crystal  system  theory  remark  result
clean beta-phase Ga2O3(010) substrate after WCl5 adsorption  coverage 0.73 per nm², intact  r2SCAN+rVV10  the surface is metastable, as it has a lower form; at best metastable, as a reacted form is lower in r2SCAN+rVV10; a bond of the surface opens  q_ads (Bader, net) -0.14 e; adsorption-induced change in vacuum level, ΔE_vac -0.06 eV; modulus of the adsorbate's Hirshfeld-projected spin magnetic moment 1.00 μB
Si substituting for Ti in amorphous Ti47N33O20  mean over sites  DFT (r2SCAN)  not checked against measurements; a learned potential made the glass; only 1 site gave a value; sites were chosen for an easy hop of the host's atom  binding energy to a neighboring Ti vacancy (positive = attractive) 0.53 eV; ΔEa vs Ti self-diffusion, vacancy hop (barrier difference − binding) -1.01 eV